Calculated properties

compound  space group  case  theory  remark  work function [eV]  lab value
ordered Hf0.5Ti0.5S2(010) surface  Cmmm, #65  slab thickness = 12.6 Å  DFT (PBEsol)  -  6.11  -
L11 NiCu(10-10) surface  -  slab thickness = 5.7 Å  optB88-vdW  -  4.89  -
C40 VSi2(0001) surface  P6_422, #181  slab thickness = 6.3 Å  BLYP  -  3.58  VSi2 (P6222): work function 3.2 eV (298 K)
TiTaCo2Si2(100) surface  Pmn2_1, #31  slab thickness = 3.6 Å  DFT (PBE)  -  4.46  -
ThAgPO(100) surface  P4/nmm, #129  slab thickness = 9.9 Å  DFT (PBEsol)  -  3.39  -
Nb2AlN3(100) surface  C2/m, #12  slab thickness = 9.3 Å  DFT (PBEsol)  -  3.60  -
SnSb  -  film with its surfaces parallel to the (100) planes, ≈9 Å thick, Sn → Al substitution at the outermost Sn sites  DFT-LDA  -  4.58  -
K5Ba2Sb3  -  film with its surfaces parallel to the (100) planes, ~9 Å thick, indexed on the ordered crystal's axes, outermost K replaced by Rb  HSE06+D3(BJ)-ATM  doubtful: this k-mesh is coarse for a metal  2.43  -
WMo3  Immm  (010) surface, 6.7 Å film  DFT-LDA  -  4.97  -
TiNbRu2(110) surface  P4/mmm, #123  slab thickness = 8.6 Å  DFT (PBE)  -  4.07  -
HfVSe4  P2/m, #10  2D sheet, 1L  DFT-LDA  -  5.56  -
NbO  Pm-3m  (110) surface, 7.9 Å film  DFT (r2SCAN)  -  3.23  -
Hf2ZrCN2  P-3m1  (10-10) surface, 11.3 Å film  optB88-vdW  -  4.03  -
CuS2  Pa-3  (001) surface, 5.7 Å film  DFT-LDA  -  5.38  -
FeCoB(110) surface  Fmmm, #69  slab thickness = 3.6 Å  DFT (PBEsol)  -  4.51  -
NiAs-type ScTe(10-10) surface  -  slab thickness = 7.0 Å  DFT (PBEsol)  -  3.82  -